Simulation summary

Calculations on a pair made of Mg at the Si position and F at the O position (MgSi–FO) in α-quartz SiO2 (P3221) (charge 0, spin 1/2, about C1 symmetry, nucleus: Mg with 3 O at 1.82 to 1.99 Å and 1 F at 1.95 Å, part of the defect, 1.99 Å from the atom with the most spin) with HSE06 (remark: HSE06, which gave the structure, may spread the hole too far; the isotropic part lacks core polarization) yield an isotropic part of the ²⁵Mg hyperfine tensor of 3.20 MHz and a ²⁵Mg axial hyperfine parameter b (A∥ = a + 2b) of -0.29 MHz.
Calculations on a pair made of a vacancy on the O sublattice and a vacancy on the Mg sublattice (VO–VMg) in rock-salt MgO (charge -1, spin 1/2, about C4v symmetry, nucleus: Mg with 5 O at 2.04 to 2.09 Å, with the most spin) with DD-PBE0 on HSE06 geometries (remark: the isotropic part lacks core polarization) yield an isotropic part of the ²⁵Mg hyperfine tensor of -22.0 MHz and a ²⁵Mg axial hyperfine parameter b (A∥ = a + 2b) of -2.12 MHz.
With DD-PBE0 on HSE06 geometries, we obtain for a pair made of a vacancy on the C sublattice and Mg at the Si position (VC–MgSi) in 4H-SiC (P63mc) (4H polytype, charge +1, spin 1/2, on the hexagonal site of Si and the quasi-cubic site of C, about C1 symmetry, nucleus: Mg with 3 C at 2.08 to 2.21 Å, part of the defect, 2.21 Å from the atom with the most spin) (remark: the isotropic part lacks core polarization) an isotropic part of the ²⁵Mg hyperfine tensor of 8.16 MHz and a ²⁵Mg axial hyperfine parameter b (A∥ = a + 2b) of -3.25 MHz.
Calculations on Mg on Ti's site in rutile TiO2 (P42/mnm) (charge -1, spin 1/2, about Cs symmetry, nucleus: Mg with 6 O at 2.03 to 2.08 Å, part of the defect, 2.08 Å from the atom with the most spin) with HSE06 (remark: this charge is never the stable one; the isotropic part lacks core polarization) yield an isotropic part of the ²⁵Mg hyperfine tensor of 2.21 MHz and a ²⁵Mg axial hyperfine parameter b (A∥ = a + 2b) of -0.27 MHz.
Calculations on Mg on Hf's site next to a vacancy of O in monoclinic HfO2 (P21/c) (charge +1, spin 1/2, on the O site with 3 Hf at a mean 2.08 Å, about C1 symmetry, nucleus: Mg with 6 O at 2.07 to 2.18 Å, part of the defect, 2.18 Å from the atom with the most spin) with HSE06 (remark: this charge is never the stable one; the isotropic part lacks core polarization) yield an isotropic part of the ²⁵Mg hyperfine tensor of 2.46 MHz and a ²⁵Mg axial hyperfine parameter b (A∥ = a + 2b) of -0.33 MHz.
Calculations on Mg on Hf's site in HfZrO4 (Pc) (polar orthorhombic phase, Hf and Zr in alternate (001) planes, charge -1, spin 1/2, about C1 symmetry, nucleus: Mg with 6 O at 2.10 to 2.21 Å, part of the defect, 2.11 Å from the atom with the most spin) with PBEsol on HSE06 geometries (remark: the isotropic part lacks core polarization) yield an isotropic part of the ²⁵Mg hyperfine tensor of 2.53 MHz and a ²⁵Mg axial hyperfine parameter b (A∥ = a + 2b) of -0.18 MHz.
Calculations on Mg at the Ga position (MgGa) in β-Ga2O3 (C2/m) (charge +1, spin 1, on the Ga site with 6 O at a mean 2.00 Å, about C1 symmetry, nucleus: Mg with 6 O at 1.99 to 2.15 Å, part of the defect, 2.15 Å from the atom with the most spin) with r2SCAN on HSE06 geometries (remark: the isotropic part lacks core polarization) yield an isotropic part of the ²⁵Mg hyperfine tensor of 1.60 MHz and a ²⁵Mg axial hyperfine parameter b (A∥ = a + 2b) of 0.08 MHz.
With PBEsol on HSE06 geometries, we obtain for Mg on C's site in C (Fd-3m) (charge +1, spin 3/2, about Td symmetry, nucleus: Mg with 12 C at 1.87 to 2.56 Å, part of the defect, 1.87 Å from the atom with the most spin) (remark: the isotropic part lacks core polarization) an isotropic part of the ²⁵Mg hyperfine tensor of 4.88 MHz and a ²⁵Mg axial hyperfine parameter b (A∥ = a + 2b) of 0.00 MHz.
With r2SCAN on HSE06 geometries, we obtain for Mg at the Al position (MgAl) in corundum (Al2O3) (charge 0, spin 1/2, about C1 symmetry, nucleus: Mg with 6 O at 1.90 to 2.34 Å, part of the defect, 2.34 Å from the atom with the most spin) (remark: the isotropic part lacks core polarization) an isotropic part of the ²⁵Mg hyperfine tensor of 1.96 MHz and a ²⁵Mg axial hyperfine parameter b (A∥ = a + 2b) of -0.31 MHz.
Calculations on a pair made of a vacancy on the Zn sublattice and Mg at the Zn position (VZn–MgZn) in wurtzite ZnO (P63mc) (charge 0, spin 1, about C1 symmetry, nucleus: Mg with 4 O at 1.89 to 1.98 Å, part of the defect, 3.33 Å from the atom with the most spin) with r2SCAN on HSE06 geometries (remark: the isotropic part lacks core polarization) yield an isotropic part of the ²⁵Mg hyperfine tensor of 0.28 MHz and a ²⁵Mg axial hyperfine parameter b (A∥ = a + 2b) of -0.03 MHz.
With PBEsol on HSE06 geometries, we obtain for Mg on Si's site next to interstitial H in β-Si3N4 (P63/m) (charge 0, spin 1/2, about Cs symmetry, nucleus: Mg with 4 N at 1.92 to 2.07 Å and 1 H at 2.12 Å, part of the defect, 1.94 Å from the atom with the most spin) (remark: the isotropic part lacks core polarization) an isotropic part of the ²⁵Mg hyperfine tensor of 2.66 MHz and a ²⁵Mg axial hyperfine parameter b (A∥ = a + 2b) of -0.14 MHz.